Simulation summary

With RPBE + transition-state theory with r2SCAN vibrations, we obtain for RuSi (space group Pm-3m) (0.2 at.% excess Si) (remark: the same calculation in r2SCAN missed its lab check on diffusion in compounds; a lower path may exist) an E_a of the net-transport (non-tracer) diffusivity of Ru at 300 °C of 3.70 eV, a base-10 logarithm of the net-transport diffusion coefficient of ruthenium, as distinct from its tracer value, in cm²/s at 100 °C of -49.0, a base-10 logarithm of the net-transport diffusion coefficient of ruthenium, as distinct from its tracer value, in cm²/s at 300 °C of -31.6 and a base-10 logarithm of the net-transport diffusion coefficient of ruthenium, as distinct from its tracer value, in cm²/s at 400 °C of -26.7.

With RPBE//rev-vdW-DF2, we obtain for the dissociation of adsorbed SiCl2I into adsorbed SiClI and Cl on Mo/Si-terminated tetragonal MoSi2(110) an energy barrier for the surface reaction from the adsorbed initial state of 0.09 eV.

With harmonic transition-state theory on rev-vdW-DF2, we obtain for the dissociation step *Al(CH3)2Cl2 → *Al(CH3)Cl2 + *CH3 on the (110) facet of CoAl terminated by both Al and Co (remark: this method missed its lab check on barriers; a bond is so stretched that an adsorbate may be little more than its pieces; a pose with a barely broken bond is lower; the barrier may be too low, as DFT didn't follow the whole path; no saddle, as the path falls straight to the products) a log10 of the forward rate constant in s⁻¹ at 200 °C of 9.9, a log10 of the forward rate constant in s⁻¹ at 300 °C of 10.1 and a log10 of the forward rate constant in s⁻¹ at 400 °C of 10.3.

Calculations on a vacancy on the La sublattice (VLa) in LaAl2 (space group Fd-3m) with DFT (PBEsol) (remark: the same calculation in r2SCAN missed its lab check on diffusion in compounds) yield an effective formation energy at 300 °C and exact stoichiometry of 1.47 eV.

With LAK on r2SCAN geometries, we obtain for an O atom (bonded to 3 In and 1 Ga; 3.02 Å from the defect) at an O vacancy holding one H (charge +1; as H on metal; the missing O was bonded to 3 In and 1 Ga; nearest metals In at 2.1 Å, In at 2.4 Å, In at 2.5 Å, Ga at 3.2 Å and Ga at 3.4 Å) in amorphous In-Ga-O with In:Ga = 3:1 (remark: such values missed their lab check; a learned potential made the glass; includes a lasting rearrangement of the glass) a nuclear quadrupole coupling constant C_Q of ¹⁷O of -2.81 MHz.

Calculations on P trapped at a vacancy in Mo (space group Im-3m) (P next to 14 Mo, including the vacancy's formation, P taken from P2 gas) with RPBE on rescaled r2SCAN geometries (remark: not checked against measurements) yield a solution energy without ZPE correction of -0.60 eV and a ΔE_sol (with r2SCAN ZPE correction) of -0.59 eV.

With r2SCAN+rVV10//rev-vdW-DF2, we obtain for breakdown of CCHCHCCHC* into CCHCHC* and CHC* on an Rh(111) surface carrying a preadsorbed N layer of 4.0 atoms per nm² (1.01 nm² cell) (remark: not checked against measurements; the layer rearranges into a higher form than its reference, and a lower one may exist; the slab's lower magnetic state isn't used) a ΔE of reaction with adsorbates at infinite separation of 0.50 eV.

Calculations on N2 on Si(100)(2×1) with a single OH and a single H on each dimer, the OH groups aligned on one side of the row (coverage 0.85 per nm², intact) with r2SCAN+rVV10 yield a surface preparation energy (distortion to the adsorption geometry) of 0.02 eV, an adsorbate preparation energy of 0.00 eV, an adsorbate-slab interaction energy, excluding deformation energies of -0.15 eV, an E_ads,nl (nonlocal dispersion part of the adsorption energy) of -0.07 eV, a change in zero-point energy upon adsorption of 0.02 eV and a highest harmonic vibrational frequency of the adsorbate of 2432 cm⁻¹.

Calculations on a Zn atom (bonded to 4 O; 2.85 Å from the defect) at an O vacancy (charge +2; the missing O was bonded to 3 Ga and 1 Zn; nearest metals Ga at 2.1 Å, Ga at 2.3 Å, Ga at 2.8 Å, Zn at 2.9 Å and Ga at 3.1 Å) in amorphous Ga-Zn-O with Ga:Zn = 5:1 with r2SCAN meta-GGA (remark: such values missed their lab check; a learned potential made the glass; includes a lasting rearrangement of the glass) yield a ⁶⁷Zn quadrupolar coupling constant C_Q of 24.4 MHz and an electric field gradient asymmetry parameter of 0.81.

With rev-vdW-DF2, we obtain for germanium incorporated substitutionally at one lattice site 1.7 Å into ferromagnetic nickel from its (100) surface a perpendicular height of germanium measured from the outermost atoms of the clean surface of -1.66 angstrom, an off-site relaxation distance of germanium of 0.03 angstrom, a r(Ge–nearest Ni) of 2.45 angstrom, a partial charge on Ge from Bader analysis of 0.30 e, a change in the slab's magnetic moment of -2.8 μB and a maximum displacement of the host atoms of 0.06 angstrom.

Calculations on the gas-phase reaction CoCp(CO)(thf) → CoCp(CO) + THF (thf: tetrahydrofuran) with a collision-limit estimate on ωB97M(2)//PBE0-D3(BJ) (remark: not checked against measurements; a ground state's spin is unsure; at the collision or kT/h limit) yield a log10 of the upper limit to the high-pressure-limit rate constant (s⁻¹) at 200 °C of 13.0.

Calculations on polar Pca2₁ HfO2 containing Sc on 6.25% of cation sites together with compensating O-site vacancies on 1.56% of O sites ((111) film at +3% biaxial strain, one quasi-random Hf30Sc2O63 cell) with r2SCAN+rVV10 yield an average Bader charge per Sc atom of 2.12 e, an average Bader charge per Hf atom of 2.73 e and an average Bader charge per O atom of -1.37 e.